First-principles data

1. ScCl3 [R-3]: vdW-DF2 theoretical direct band gap 3.60 eV
2. cubic BaO₃Zr [Pm-3m, No. 221], at the r2SCAN geometry: r²SCANh theoretical direct band gap 4.81 eV; vs observed: smallest direct gap 5.3 eV (cubic perovskite, Gamma-Gamma)
3. CdCsDySe₃ [Cmcm, No. 63], lattice parameters and atomic positions from r2SCAN+rVV10: G0W0 from HSE06 (remark: 4f levels left out) theoretical direct band gap 3.88 eV; vs observed: band gap 2.51 eV (single crystal, (001) face)
4. KNb₃O₈ [Cmcm, No. 63]: rVV10 theoretical direct band gap 2.69 eV
5. CaO₆V₂ [C2/m, No. 12], at the r2SCAN geometry: HSE06 with spin-orbit coupling theoretical direct band gap 4.53 eV
6. Na3Sn2ClF6 [R-3c], on the r2SCAN structure: LC-ωPBE theoretical direct band gap 9.43 eV
7. Pb5S2I6 [C2/m]: optB86b-vdW theoretical direct band gap 1.74 eV; vs observed: optical gap 2.0 eV (approximate value, reflection spectra)
8. trigonal Bi₂Br₉Cs₃, lattice parameters and atomic positions from r2SCAN+rVV10: QSGW theoretical direct band gap 4.74 eV; vs observed: band gap 2.59 eV (undoped)